Computed values

PdPt3Ge2 (space group Pmc21) by DFT (PBEsol) → formation energy -0.44 eV/atom
Na6P2SbSe7 (space group Cm), pair in the middle configuration by SevenNet-0+D3(BJ) (machine-learned potential) → interaction energy of the pair (negative for attraction) 0.073 eV
sodium thulium sulfide NaTmS2 (space group R-3m), (11-20) surface, t_film = 3.9 Å by r2SCAN meta-GGA → ionization potential 5.86 eV
YVO4 (space group I41/amd), Cd substituting for V, 1 in 6 by DFT (PBEsol) → net spin moment of the cell 3 μB, largest spin moment on one atom 0.537 μB
titanium cobalt arsenide TiCo2As2 (space group P-3m1) by SevenNet-l3i5 (machine-learned potential) → volume 14.8 Å³/atom
AlB2PAs2 (space group Imm2), (100) surface, t_film = 8.8 Å by DFT-LDA (remark: doubtful: it includes the strain energy of another functional's geometry) → surface energy 1.26 J/m2
AcBr2I (space group Cmcm), (100) surface, t_film = 9.6 Å by HISS → computed band gap 4.26 eV
LaTl2P2S7 (space group C2/m), Zn_Tl (3-fold site), 12.5% Zn doping by r2SCAN meta-GGA → lattice constant a 20.91 Å, lattice constant b 6.780 Å, lattice constant c 9.681 Å, mean distance from the doped site to its 3 nearest neighbours 2.240 Å, change in volume per atom 2.102 %
Au3In (space group Pm-3m), neutral C interstitial, 32-atom cell by DFT (PBEsol) → density of states within about 0.4 eV of the Fermi level 0.341 states/eV per atom
wolframite-type indium vanadate, Cu_In, on 1 of 4 sublattice sites by r²SCAN+rVV10 → substitution energy 4.04 eV
Ca5NbN4F2 (space group Amm2), Bi_Nb, on 1 of 4 sublattice sites by optPBE-vdW (remark: doubtful: the cells may differ in a second way, such as a distortion that only some of them made, so their differences needn't come from the stated change) → density of states within about 0.4 eV of the Fermi level 0.144 states/eV per atom
strontium copper oxide SrCu2O2 (space group I4_1/amd), Te_Cu, on 1 of 12 sublattice sites by r²SCAN+rVV10 (remark: doubtful: it includes the strain energy of another functional's geometry) → substitution energy 0.91 eV